Calculated properties

crystal; space group; method; V/N [Å3/atom]
Ca2TiSnSi2O10; P-1, no. 2; HSE06; 12
BeGeAs2; I-42d; r²SCAN; 20
Mg3Al8Si3P14; Pm, no. 6; GGA-PBEsol; 21
Mg3Te2Br2; P-3m1, no. 164; r2SCAN+rVV10; 31
Nd2Zr3O9; P-1, no. 2; r²SCAN; 13
Al4Si3O12; Pnma, no. 62; HSE06; 11
LiCa2AlC2; Ibam; r²SCAN; 14
Te2Se; P2/c, no. 13; r2SCANh; 36